r²SCAN gives hexagonal V2Cr3Ge (P63/mmc) a Vzz at the V nucleus of -1.96 ×10²¹ V/m², a (Vxx − Vyy)/Vzz at the V site of 0.00, an absolute value of eQV_zz/h at the vanadium nucleus of 2.47 MHz, a highest V NQR frequency of 0.529 MHz, a Vzz at the Cr nucleus of 4.93 ×10²¹ V/m² and a (Vxx − Vyy)/Vzz at the Cr site of 0.81.
r²SCAN gives cubic Ba2SrSbO6 (Fm-3m) a Vzz at the Ba nucleus of 0.00 ×10²¹ V/m², a Vzz at the Sr nucleus of 0.00 ×10²¹ V/m², a Vzz at the Sb nucleus of 0.00 ×10²¹ V/m², a Vzz at the O nucleus of 2.76 ×10²¹ V/m², a (Vxx − Vyy)/Vzz at the O site of 0.00 and an absolute value of eQV_zz/h at the oxygen nucleus of 1.71 MHz.
r²SCAN gives cubic Ba2GdRuO6 (Fm-3m) a Vzz at the Ba nucleus of 0.21 ×10²¹ V/m², a (Vxx − Vyy)/Vzz at the Ba site of 0.04, an absolute value of eQV_zz/h at the barium nucleus of 1.20 MHz, a highest Ba NQR frequency of 0.598 MHz, a Vzz at the Gd nucleus of -0.31 ×10²¹ V/m² and a (Vxx − Vyy)/Vzz at the Gd site of 0.05.
r²SCAN+rVV10 predicts that monoclinic Sr2(C2HO4)2(C2O4)·2H2O (P21/c) has a Vzz at the Sr nucleus of -3.59 ×10²¹ V/m², a (Vxx − Vyy)/Vzz at the Sr site of 0.96, an absolute value of eQV_zz/h at the strontium nucleus of 26.5 MHz and a highest Sr NQR frequency of 4.06 MHz.
r²SCAN predicts that rhombohedral Cu2S (R-3m) has a Vzz at the S nucleus of 0.98 ×10²¹ V/m², a (Vxx − Vyy)/Vzz at the S site of 0.00, an absolute value of eQV_zz/h at the sulfur nucleus of 1.64 MHz and a highest S NQR frequency of 0.819 MHz.
r²SCAN+rVV10 gives monoclinic Ba3Cd2As4 (C2/m) a Vzz at the Cd nucleus of -4.12 ×10²¹ V/m² and a (Vxx − Vyy)/Vzz at the Cd site of 0.80.
r²SCAN gives tetragonal Hf2ZrPt4Sb4 (I-42m) a Vzz at the Hf nucleus of 1.14 ×10²¹ V/m², a (Vxx − Vyy)/Vzz at the Hf site of 0.00, an absolute value of eQV_zz/h at the hafnium nucleus of 92.7 MHz, a highest Hf NQR frequency of 19.9 MHz, a Vzz at the Zr nucleus of -2.51 ×10²¹ V/m² and a (Vxx − Vyy)/Vzz at the Zr site of 0.00.
r²SCAN+U+rVV10 gives triclinic Co(N2H5)2(SO4)2 (P-1) a Vzz at the Co nucleus of -12.6 ×10²¹ V/m², a (Vxx − Vyy)/Vzz at the Co site of 0.83, an absolute value of eQV_zz/h at the cobalt nucleus of 128 MHz, a highest Co NQR frequency of 25.4 MHz, a Vzz at the S nucleus of -0.63 ×10²¹ V/m² and a (Vxx − Vyy)/Vzz at the S site of 0.64.